When gaseous ZrCl3(dmae)⁻ (doublet, anion of: trichloro(2-dimethylaminoethoxo)zirconium) is calculated with ωB97X-D3(BJ), the net atomic charge of zirconium in the Hirshfeld scheme is 0.38 e, the min. signed Hirshfeld charge on one Cl atom is -0.38 e, the most positive Hirshfeld charge on a single Cl atom is -0.35 e, the Hirshfeld charge on the 2-dimethylaminoethoxo ligand is -0.28 e, the Hirshfeld spin population on the Zr atom is 0.80 and the lowest integrated spin density on a single Cl atom (Hirshfeld partitioning) is 0.03.